DFT results

Within RPA@r2SCAN, tetragonal NiRhV₂ (space group No. 123) is found to have an enthalpy of formation of -0.24 eV atom⁻¹. Within r2SCAN meta-GGA, tetragonal In₇Ir₂Ca (space group No. 139) is found to have an electronic DOS in a window of about ±0.2 eV centered on the Fermi energy of 0.518 states/eV per atom, a modulus of rigidity (Hill average) of 31.13 GPa, a Hill Young's modulus E_H of 82.26 GPa, a second-order elastic constant C11 of 129.7 GPa, a second-order elastic constant C12 of 47.83 GPa and a second-order elastic constant C13 of 59.58 GPa. Within SevenNet-l3i5 (machine-learned potential), perovskite UKO₃ is found to have an average volume per atom of 16.2 Å³ per atom. monoclinic AuRbTeSe₂ (space group No. 15) was studied in DFT (PBEsol) (remark: doubtful), where its static dielectric constant κ equals 15.7. rhombohedral CS₁₄ (space group No. 166) was studied in rVV10, where its calculated minimum direct band gap equals 2.216 eV. chalcopyrite ZnGeAs₂ ((100) in-plane biaxial strain of +3%, no out-of-plane cell relaxation) was studied in r2SCAN meta-GGA, where its E(ε) − E(0) equals 18.83 meV/atom and its ⟨σ_∥⟩ (tension positive) equals 4.168 GPa. Ti3AuIn2 (space group P4/mmm) (+1.5% biaxial strain in the (001) plane) was studied in DFT (PBEsol), where its average volume per atom equals 18.0 Å³ per atom. Within evGW0@r2SCAN, orthorhombic SO₂ (space group No. 41) (+1% axial strain in the [010] direction) is found to have a calculated band-gap energy of 7.53 eV. Within r2SCAN+rVV10, triclinic C₄N₅S₃ (space group No. 2) is found to have an electronic DOS in a window of about ±0.4 eV centered on the Fermi energy of 0.177 states/eV per atom. Within DFT (PBEsol), trigonal ordered In₀.₅Ga₀.₅P₀.₂₅Sb₀.₇₅ (space group No. 156) is found to have an average volume per atom of 29.3 Å³ per atom. orthorhombic CoRu₃Hf₄ (space group No. 47) (biaxial ε_∥ = +0.5%, (001) plane) was studied in DFT (PBEsol), where its longest Co bond length in the first coordination shell equals 2.771 angstrom and its lattice strain perpendicular to the (001) planes equals -0.473 %. monoclinic CoSi₂ (space group No. 12) was studied in DFT (PBEsol), where its calculated band-gap energy equals 0.00 eV. Within evGW0@PBEsol, orthorhombic Sc₃YBN₅ (space group No. 44) is found to have a calculated band-gap energy of 0.49 eV. Mn3B4 (space group Immm) (-1.6% biaxial strain in the (100) plane) was studied in r2SCAN meta-GGA, where its total magnetic moment per atom equals 0.93 μB/atom. hexagonal Sc₃O (space group No. 182) (biaxial ε_∥ = +1%, (0001) plane) was studied in HSE06 hybrid DFT, where its electronic DOS in a window of about ±0.2 eV centered on the Fermi energy equals 0.610 states/eV per atom. Within MACE-MPA-0 (machine-learned potential), monoclinic Mg₂Sr₃P₄ (space group No. 12) is found to have a lowest q = 0 optical phonon frequency ν_opt (minus sign if imaginary) of 72.28 cm⁻¹. Within DFT (PBEsol), orthorhombic ordered Nb₀.₅Ta₀.₅ (space group No. 65) is found to have an electronic DOS in a window of about ±0.2 eV centered on the Fermi energy of 1.401 states/eV per atom and a Fermi-surface average of v_F of 5.404 10⁵ m/s. Within rVV10, monoclinic ordered NbTe₁.₂₅S₀.₇₅ (space group No. 8) is found to have an electronic DOS in a window of about ±0.4 eV centered on the Fermi energy of 0.751 states/eV per atom. cubic ordered RbMg₀.₅Cd₀.₅F₃ (space group No. 225) was studied in SevenNet-l3i5+D3(BJ) (machine-learned potential), where its polycrystalline longitudinal sound velocity equals 4.919 km s⁻¹, its polycrystalline transverse sound velocity equals 2.695 km s⁻¹ and its elastic-constant Debye temperature T_D equals 358.5 K. orthorhombic ordered Hg₀.₂₅Zn₀.₇₅Se₀.₅Te₀.₅ (space group No. 25) was studied in r2SCANh, where its calculated minimum direct band gap equals 1.293 eV. Within SevenNet-0 (machine-learned potential), rhombohedral PtErO₂ (space group No. 166) is found to have a second-order elastic constant C44 of 11.82 GPa, a Voigt-Reuss-Hill Poisson ratio ν_VRH of 0.397, a polycrystalline longitudinal sound velocity of 3.633 km s⁻¹, a polycrystalline transverse sound velocity of 1.501 km s⁻¹ and an elastic-constant Debye temperature T_D of 200.9 K. cubic FeAlCa₆O₂ (space group No. 225) was studied in DFT (PBEsol), where its average volume per atom equals 21.5 Å³ per atom. Within PET-OMAD-S (machine-learned potential), tetragonal BiAgSr₂ (space group No. 123) (starting from P4/mmm structure 1) (remark: without LO-TO splitting) is found to have a highest-frequency Γ mode without LO–TO splitting of 120 cm⁻¹. Within rev-vdW-DF2, HfNb2MoS8 (space group Imm2) is found to have an enthalpy of formation of -1.19 eV atom⁻¹.